Computed values

DFT (PBEsol) predicts that a neutral Ta vacancy in TaCr2 in P63/mmc (36-atom cell) has a mean radial displacement of the defect's first coordination shell (positive outward) of -0.026 Å and a displacement d_max of the most displaced host atom of 0.088 Å.